Calculated properties

Experimentally, unstrained O3W (P21/c) has an electron mass of 0.9 m_e (298 K, approximate value). When monoclinic O3W in No. 14 (under biaxial strain of +1.5% in the (010) plane) is calculated with DFT (r2SCAN), the average electron effective mass is 0.37 m0.
When As4Sn3 in No. 215 (at a pressure of 2 GPa) is calculated with DFT-PBEsol, the hole effective mass (harmonic mean over directions) is 0.326 m0.